DFT results

tetragonal WAcN3(110) (P4mm, tetragonal) by DFT (r2SCAN) -> specific surface energy 1.50 J/m^2
orthorhombic HfCuCsS3(010) (Cmcm, orthorhombic) by DFT (r2SCAN) -> specific surface energy 0.29 J/m^2